Relaxed structures from a DFT study of interstitial As at the 30° Shockley partial in Si (Fd-3m)

They can include metastable forms and reference structures, such as a clean host or a free molecule. Learned potentials proposed many of the starting structures, and made any amorphous part.

The defect in the dipole's cell (AsSi576, charge +3), relaxed in r2SCAN:
577
Lattice="20.5541 -18.8822 0.9265 19.5229 18.8822 -0.7957 0 0 15.3992" pbc="T T T"
Si 12.004 9.013 -0.305
Si 27.566 9.83 -0.271
Si 25.374 6.685 -0.192
Si 25.358 9.033 -0.191
Si 14.243 9.792 -0.185
Si 16.546 3.529 -0.09
Si 16.497 5.885 -0.149
Si 23.166 5.892 -0.137
Si 18.722 6.665 -0.126
Si 18.708 9.023 -0.132
Si 20.929 9.808 -0.136
Si 14.284 12.157 -0.149
Si 20.943 12.166 -0.098
Si 16.519 12.946 -0.094
Si 23.16 12.955 -0.134
Si 23.2 15.312 -0.058
Si 16.593 15.305 -0.004
Si 18.824 16.107 -0.002
Si 12.372 -0.408 0.138
Si 14.545 0.389 0.063
Si 25.718 -2.723 0.221
Si 12.419 -2.775 0.263
Si 28.068 -6.674 0.404
Si 10.287 -6.03 0.433
Si 10.281 -3.723 0.435
Si 8.047 -6.72 0.552
Si 30.36 -6.047 0.577
Si 5.881 -2.766 0.669
Si 5.954 -0.386 0.847
Si 3.788 0.416 0.947
Si 30.795 -3.804 0.965
Si 32.898 -2.79 1.083
Si 39.553 -0.406 1.082
Si 37.359 0.396 1.143
Si 4.065 2.769 1.171
Si 6.331 3.532 1.245
Si 6.377 5.896 1.323
Si 32.863 -0.404 1.352
Si 33.12 3.608 1.442
Si 33.134 5.947 1.484
Si 8.627 6.642 1.524
Si 30.914 2.866 1.635
Si 28.699 6.72 1.598
Si 28.686 9.059 1.625
Si 10.904 9.765 1.626
Si 9.182 -0.62 1.713
Si 10.945 2.697 1.68
Si 13.136 5.874 1.687
Si 26.498 5.912 1.72
Si 24.25 9.808 1.743
Si 28.866 -0.343 1.811
Si 24.337 2.754 1.829
Si 13.17 3.513 1.761
Si 26.533 3.561 1.756
Si 19.837 5.884 1.806
Si 15.367 6.659 1.764
Si 22.053 6.668 1.79
Si 15.364 9.019 1.754
Si 22.035 9.023 1.786
Si 17.593 9.804 1.792
Si 17.62 12.163 1.834
Si 24.253 12.157 1.775
Si 19.844 12.954 1.838
Si 24.456 0.4 1.909
Si 17.671 2.744 1.856
Si 19.889 3.528 1.856
Si 19.904 15.312 1.924
Si 22.122 16.114 1.889
Si 15.587 -0.399 2.036
Si 22.254 -0.396 1.955
Si 11.241 0.372 2.036
Si 17.792 0.391 1.993
Si 17.963 -16.115 2.11
Si 20.188 -15.319 2.087
Si 20.164 -3.535 2.104
Si 15.719 -2.753 2.123
Si 22.378 -2.749 2.104
Si 20.241 -12.96 2.16
Si 15.822 -12.159 2.211
Si 22.471 -12.177 2.173
Si 15.821 -9.808 2.234
Si 22.488 -9.816 2.199
Si 18.037 -9.028 2.196
Si 24.722 -9.039 2.244
Si 18.012 -6.673 2.178
Si 24.705 -6.675 2.215
Si 13.568 -5.904 2.241
Si 20.229 -5.891 2.166
Si 13.52 -3.551 2.189
Si 26.912 -3.537 2.154
Si 11.387 -9.063 2.347
Si 26.943 -5.897 2.301
Si 9.168 -2.878 2.325
Si 29.148 -2.709 2.348
Si 30.922 0.608 2.272
Si 29.207 -9.86 2.411
Si 11.372 -6.725 2.369
Si 31.509 -6.76 2.541
Si 6.941 -5.95 2.495
Si 6.961 -3.611 2.547
Si 33.754 -5.956 2.719
Si 7.255 0.372 2.698
Si 33.975 -3.609 2.934
Si 36.164 -2.78 2.914
Si 2.719 -0.4 2.865
Si 0.527 0.403 2.927
Si 36.319 -0.415 3.081
Si 34.155 0.393 3.176
Si 7.476 2.71 3.154
Si 34.209 2.772 3.324
Si 32.027 6.715 3.425
Si 9.745 3.433 3.539
Si 29.796 3.71 3.523
Si 9.752 5.821 3.484
Si 29.787 6.021 3.532
Si 11.995 6.62 3.599
Si 12.014 8.988 3.575
Si 27.58 9.816 3.576
Si 14.31 2.736 3.727
Si 27.655 2.763 3.662
Si 16.491 5.881 3.704
Si 23.176 5.889 3.71
Si 18.715 6.665 3.724
Si 25.386 6.684 3.653
Si 18.706 9.023 3.719
Si 25.365 9.034 3.656
Si 14.249 9.781 3.682
Si 20.928 9.81 3.714
Si 14.286 12.144 3.73
Si 23.167 12.961 3.714
Si 27.69 0.384 3.761
Si 21.016 2.746 3.786
Si 16.536 3.523 3.762
Si 23.225 3.534 3.754
Si 20.949 12.169 3.753
Si 16.521 12.94 3.773
Si 23.222 15.318 3.791
Si 18.944 -0.395 3.907
Si 25.516 -0.399 3.868
Si 14.429 0.386 3.943
Si 21.148 0.392 3.879
Si 16.639 15.296 3.908
Si 18.848 16.106 3.887
Si 21.277 -16.111 4.009
Si 23.518 -15.318 4.027
Si 16.839 -3.54 4.047
Si 23.533 -3.541 4.035
Si 19.047 -2.75 4.017
Si 12.217 -0.426 4.044
Si 16.89 -15.31 4.058
Si 16.921 -12.954 4.121
Si 23.578 -12.957 4.103
Si 19.14 -12.17 4.093
Si 19.147 -9.812 4.118
Si 21.372 -9.032 4.12
Si 21.35 -6.674 4.099
Si 16.9 -5.893 4.103
Si 23.577 -5.897 4.125
Si 12.409 -2.771 4.118
Si 25.764 -2.745 4.06
Si 25.82 -12.184 4.164
Si 12.506 -9.834 4.244
Si 25.847 -9.816 4.184
Si 14.712 -9.03 4.166
Si 14.689 -6.68 4.155
Si 28.089 -9.041 4.303
Si 28.102 -6.66 4.254
Si 10.243 -5.911 4.289
Si 10.219 -3.551 4.297
Si 30.439 -3.473 4.337
Si 8.044 -6.72 4.403
Si 30.351 -5.865 4.368
Si 5.922 -2.784 4.513
Si 6.133 -0.423 4.636
Si 32.71 -2.736 4.727
Si 30.937 0.607 4.714
Si 3.924 0.398 4.752
Si 39.511 -0.405 4.981
Si 4.084 2.762 5.011
Si 32.997 -0.395 5.059
Si 37.319 0.404 5.058
Si 6.346 3.525 5.079
Si 6.386 5.893 5.164
Si 33.133 3.614 5.262
Si 33.139 5.951 5.329
Si 30.931 2.863 5.362
Si 8.632 6.647 5.369
Si 10.88 9.834 5.448
Si 10.917 2.682 5.547
Si 28.695 6.725 5.491
Si 28.685 9.062 5.495
Si 28.973 -0.364 5.628
Si 13.156 3.492 5.622
Si 26.539 3.543 5.593
Si 13.13 5.856 5.552
Si 26.498 5.902 5.566
Si 15.363 6.647 5.621
Si 22.053 6.669 5.632
Si 15.366 9.008 5.614
Si 22.035 9.023 5.632
Si 17.595 9.796 5.648
Si 24.246 9.812 5.586
Si 24.249 12.158 5.627
Si 17.673 2.746 5.7
Si 24.339 2.748 5.681
Si 19.888 3.53 5.698
Si 19.838 5.885 5.651
Si 17.625 12.155 5.692
Si 19.85 12.951 5.691
Si 22.145 16.114 5.743
Si 15.619 -0.401 5.838
Si 22.238 -0.4 5.828
Si 17.813 0.393 5.809
Si 24.436 0.393 5.795
Si 19.931 15.308 5.791
Si 20.187 -15.314 5.947
Si 20.174 -3.536 5.947
Si 22.394 -2.753 5.942
Si 17.962 -16.11 5.975
Si 20.24 -12.956 6.014
Si 22.469 -12.171 6.027
Si 22.49 -9.81 6.05
Si 18.039 -9.026 6.047
Si 18.012 -6.672 6.031
Si 20.23 -5.892 6.016
Si 13.523 -3.555 6.035
Si 26.925 -3.514 6.029
Si 15.718 -2.755 5.96
Si 11.084 0.352 5.985
Si 15.827 -12.155 6.057
Si 15.822 -9.805 6.084
Si 24.723 -9.032 6.096
Si 24.717 -6.668 6.064
Si 13.572 -5.908 6.083
Si 26.953 -5.88 6.143
Si 29.162 -2.686 6.121
Si 11.386 -9.066 6.172
Si 11.375 -6.729 6.169
Si 29.205 -9.852 6.257
Si 31.46 -6.663 6.349
Si 6.936 -5.951 6.349
Si 9.144 -2.867 6.303
Si 6.945 -3.615 6.427
Si 33.706 -5.909 6.554
Si 33.762 -3.542 6.684
Si 36.02 -2.766 6.722
Si 2.786 -0.399 6.669
Si 0.591 0.405 6.747
Si 7.089 0.403 6.65
Si 9.138 -0.616 6.958
Si 36.162 -0.4 6.96
Si 7.447 2.73 7.024
Si 33.954 0.424 7.071
Si 34.16 2.786 7.178
Si 9.744 5.833 7.336
Si 32.029 6.72 7.273
Si 9.73 3.445 7.395
Si 29.846 3.558 7.357
Si 29.827 5.916 7.373
Si 11.982 6.649 7.44
Si 11.993 9.031 7.403
Si 27.566 9.832 7.424
Si 27.653 2.778 7.514
Si 25.37 6.693 7.485
Si 25.357 9.039 7.496
Si 14.234 9.805 7.519
Si 27.834 0.43 7.562
Si 14.326 2.731 7.576
Si 21.004 2.746 7.63
Si 16.546 3.526 7.612
Si 23.211 3.538 7.594
Si 16.5 5.881 7.556
Si 23.165 5.892 7.555
Si 18.723 6.663 7.575
Si 18.711 9.02 7.573
Si 20.932 9.806 7.566
Si 14.262 12.173 7.557
Si 20.947 12.164 7.607
Si 16.503 12.951 7.609
Si 23.162 12.956 7.569
Si 25.622 -0.389 7.693
Si 21.097 0.391 7.726
Si 16.563 15.31 7.711
Si 23.211 15.311 7.653
Si 18.805 16.108 7.711
Si 12.371 -0.409 7.837
Si 18.896 -0.397 7.761
Si 14.545 0.386 7.763
Si 21.293 -16.11 7.856
Si 16.862 -15.315 7.912
Si 23.531 -15.319 7.869
Si 23.584 -12.959 7.947
Si 19.132 -12.173 7.945
Si 21.353 -6.673 7.947
Si 16.826 -3.538 7.891
Si 23.525 -3.533 7.886
Si 19.031 -2.752 7.853
Si 25.754 -2.739 7.911
Si 16.91 -12.957 7.973
Si 25.826 -12.189 8.009
Si 19.146 -9.814 7.969
Si 25.847 -9.82 8.032
Si 14.706 -9.032 8.017
Si 21.371 -9.032 7.97
Si 14.678 -6.682 8.007
Si 16.889 -5.893 7.953
Si 23.58 -5.892 7.97
Si 12.419 -2.775 7.962
Si 12.492 -9.816 8.094
Si 28.09 -6.657 8.102
Si 10.288 -6.031 8.132
Si 10.281 -3.723 8.134
Si 30.339 -3.442 8.144
Si 28.085 -9.038 8.152
Si 8.048 -6.72 8.25
Si 30.323 -5.833 8.224
Si 5.888 -2.765 8.375
Si 5.957 -0.385 8.55
Si 32.603 -2.717 8.588
Si 3.791 0.418 8.652
Si 39.549 -0.405 8.788
Si 37.354 0.397 8.852
Si 4.067 2.771 8.873
Si 6.333 3.536 8.945
Si 32.824 -0.373 9.002
Si 6.378 5.9 9.023
Si 33.115 3.613 9.139
Si 33.133 5.952 9.183
Si 8.626 6.651 9.223
Si 30.901 2.893 9.328
Si 28.696 6.731 9.292
Si 28.686 9.067 9.322
Si 10.872 9.846 9.299
Si 9.184 -0.62 9.414
Si 10.946 2.697 9.38
Si 26.51 3.603 9.409
Si 13.136 5.876 9.385
Si 26.486 5.943 9.396
Si 24.252 9.807 9.438
Si 24.328 2.761 9.516
Si 13.17 3.514 9.461
Si 19.839 5.881 9.505
Si 15.366 6.663 9.463
Si 22.055 6.667 9.486
Si 15.36 9.025 9.451
Si 22.039 9.02 9.485
Si 17.591 9.806 9.492
Si 17.612 12.167 9.532
Si 24.257 12.155 9.474
Si 19.839 12.954 9.537
Si 22.236 -0.394 9.639
Si 28.819 -0.348 9.57
Si 24.433 0.405 9.581
Si 17.673 2.742 9.555
Si 19.889 3.526 9.552
Si 19.896 15.313 9.625
Si 22.118 16.113 9.592
Si 15.588 -0.402 9.735
Si 11.243 0.372 9.736
Si 17.793 0.389 9.69
Si 17.962 -16.115 9.814
Si 20.187 -15.319 9.79
Si 20.146 -3.537 9.785
Si 15.722 -2.755 9.82
Si 22.35 -2.748 9.767
Si 20.24 -12.96 9.861
Si 15.822 -12.156 9.911
Si 22.469 -12.178 9.873
Si 15.82 -9.807 9.933
Si 22.486 -9.816 9.899
Si 18.036 -9.028 9.894
Si 24.718 -9.038 9.944
Si 18.01 -6.674 9.876
Si 24.704 -6.675 9.914
Si 13.569 -5.903 9.941
Si 20.227 -5.892 9.861
Si 13.522 -3.55 9.888
Si 26.884 -3.521 9.884
Si 30.882 0.635 9.926
Si 11.388 -9.06 10.046
Si 26.934 -5.884 9.992
Si 9.174 -2.878 10.027
Si 29.105 -2.677 9.971
Si 29.2 -9.85 10.106
Si 11.374 -6.723 10.069
Si 31.443 -6.648 10.196
Si 6.945 -5.951 10.195
Si 6.969 -3.613 10.249
Si 33.695 -5.905 10.398
Si 7.259 0.373 10.399
Si 33.723 -3.542 10.52
Si 35.999 -2.775 10.565
Si 2.717 -0.401 10.567
Si 0.524 0.402 10.629
Si 36.274 -0.42 10.77
Si 34.102 0.379 10.87
Si 7.478 2.712 10.854
Si 34.189 2.761 11.021
Si 32.028 6.721 11.125
Si 9.747 3.436 11.238
Si 29.783 3.738 11.215
Si 9.752 5.826 11.18
Si 29.784 6.043 11.23
Si 11.998 9.02 11.239
Si 27.579 0.547 11.344
Si 27.605 2.878 11.329
Si 11.989 6.642 11.283
Si 25.383 6.693 11.346
Si 27.582 9.816 11.277
Si 14.313 2.735 11.425
Si 23.221 3.538 11.448
Si 16.493 5.881 11.401
Si 23.175 5.892 11.408
Si 18.718 6.663 11.423
Si 18.708 9.022 11.416
Si 25.364 9.04 11.353
Si 14.235 9.806 11.365
Si 20.93 9.808 11.412
Si 14.26 12.174 11.4
Si 20.95 12.167 11.449
Si 23.169 12.956 11.413
Si 25.465 -0.374 11.549
Si 21.015 2.747 11.484
Si 16.539 3.523 11.461
Si 16.5 12.951 11.46
Si 23.224 15.314 11.487
Si 18.941 -0.395 11.605
Si 14.434 0.385 11.643
Si 21.143 0.393 11.573
Si 16.555 15.31 11.555
Si 18.792 16.108 11.559
Si 21.275 -16.112 11.711
Si 23.516 -15.319 11.727
Si 16.84 -3.54 11.746
Si 23.446 -3.541 11.71
Si 19.047 -2.75 11.712
Si 25.636 -2.733 11.709
Si 12.22 -0.426 11.744
Si 16.874 -15.318 11.757
Si 16.914 -12.96 11.821
Si 23.576 -12.959 11.803
Si 19.133 -12.175 11.793
Si 19.141 -9.817 11.818
Si 21.365 -9.037 11.819
Si 21.341 -6.679 11.798
Si 16.901 -5.893 11.803
Si 23.563 -5.898 11.818
Si 12.414 -2.771 11.82
Si 25.817 -12.185 11.864
Si 12.508 -9.83 11.945
Si 25.84 -9.818 11.883
Si 14.713 -9.027 11.866
Si 14.69 -6.678 11.855
Si 28.083 -6.662 11.944
Si 28.081 -9.042 12.002
Si 10.245 -5.91 11.99
Si 10.225 -3.551 11.999
Si 30.311 -3.432 11.986
Si 8.046 -6.72 12.104
Si 30.309 -5.828 12.086
Si 5.924 -2.785 12.211
Si 6.133 -0.424 12.334
Si 30.89 0.622 12.368
Si 32.597 -2.728 12.458
Si 3.925 0.398 12.451
Si 39.49 -0.406 12.673
Si 37.293 0.395 12.747
Si 4.085 2.761 12.71
Si 32.933 -0.397 12.765
Si 6.346 3.524 12.778
Si 6.385 5.891 12.863
Si 30.909 2.866 13.05
Si 33.118 3.605 12.961
Si 33.135 5.945 13.029
Si 8.632 6.645 13.067
Si 10.883 9.822 13.138
Si 28.798 -0.187 13.167
Si 10.919 2.683 13.245
Si 13.127 5.863 13.236
Si 28.695 6.728 13.197
Si 28.687 9.065 13.2
Si 13.156 3.498 13.315
Si 26.517 3.587 13.292
Si 26.488 5.931 13.272
Si 15.361 6.653 13.312
Si 22.056 6.668 13.334
Si 15.361 9.016 13.296
Si 22.036 9.022 13.333
Si 17.592 9.8 13.339
Si 24.25 9.805 13.291
Si 24.25 12.153 13.328
Si 28.752 -2.501 13.441
Si 17.677 2.745 13.401
Si 24.328 2.763 13.382
Si 19.892 3.529 13.401
Si 19.84 5.884 13.352
Si 17.619 12.161 13.375
Si 19.846 12.952 13.381
Si 22.131 16.113 13.426
Si 15.623 -0.4 13.54
Si 22.225 -0.395 13.529
Si 17.819 0.392 13.513
Si 24.416 0.409 13.49
Si 19.91 15.31 13.459
Si 20.177 -15.32 13.645
Si 22.372 -2.749 13.647
Si 17.949 -16.118 13.671
Si 20.233 -12.961 13.714
Si 22.463 -12.177 13.726
Si 22.481 -9.817 13.75
Si 18.036 -9.028 13.747
Si 18.009 -6.674 13.732
Si 20.226 -5.892 13.717
Si 13.528 -3.554 13.738
Si 20.16 -3.536 13.654
Si 26.701 -3.542 13.671
Si 15.726 -2.754 13.663
Si 11.085 0.352 13.683
Si 15.822 -12.158 13.757
Si 15.82 -9.808 13.784
Si 24.714 -9.041 13.795
Si 24.697 -6.678 13.765
Si 13.575 -5.906 13.784
Si 26.932 -5.894 13.831
Si 11.388 -9.064 13.873
Si 11.377 -6.728 13.871
Si 29.204 -9.855 13.951
Si 31.473 -6.68 14.022
Si 6.936 -5.953 14.049
Si 9.145 -2.868 14.002
Si 6.945 -3.616 14.126
Si 33.713 -5.916 14.257
Si 7.089 0.402 14.348
Si 33.751 -3.554 14.385
Si 36.008 -2.77 14.418
Si 2.781 -0.401 14.362
Si 0.585 0.402 14.436
Si 9.139 -0.616 14.656
Si 36.144 -0.403 14.657
Si 7.447 2.729 14.723
Si 33.926 0.4 14.776
Si 34.145 2.768 14.878
Si 9.746 5.83 15.034
Si 32.029 6.718 14.974
Si 9.731 3.443 15.093
Si 29.848 3.545 15.064
Si 29.83 5.908 15.077
Si 11.987 6.638 15.133
Si 27.787 0.485 15.23
Si 27.636 2.819 15.211
As 30.042 -1.948 15.295
Si 14.325 2.735 15.272
Si 21.008 2.746 15.338
Si 23.215 3.539 15.306
Si 25.601 -0.371 15.391
Si 21.105 0.39 15.44
Si 18.902 -0.396 15.469
Si 21.289 -16.113 15.551
Si 16.85 -15.326 15.609
Si 23.528 -15.322 15.566
Si 23.581 -12.962 15.646
Si 19.127 -12.178 15.644
Si 21.349 -6.674 15.649
Si 16.832 -3.537 15.599
Si 23.502 -3.531 15.599
Si 19.039 -2.75 15.569
Si 16.904 -12.964 15.672
Si 25.824 -12.196 15.708
Si 19.143 -9.818 15.669
Si 25.842 -9.827 15.73
Si 14.706 -9.033 15.718
Si 21.367 -9.034 15.671
Si 14.679 -6.682 15.708
Si 16.89 -5.892 15.655
Si 23.575 -5.891 15.674
Si 12.492 -9.818 15.795
Si 28.084 -9.055 15.85
